The reaction N-H* + Ir(acac)3 → N-Ir(acac)2* + Hacac (Ir(acac)3 = tris(acetylacetonato)iridium) on amorphous Si3N4 with 4.3 NH2 and 4.3 NH per nm² (2.33 nm² cell) was studied in r²SCAN+rVV10 (remark: its edge-sharing tetrahedra may be unusually reactive; one patch of a glass that a learned potential made; the slab has a lower form), where its Ir–N bond length of the newly formed bond in the product equals 1.92 Å.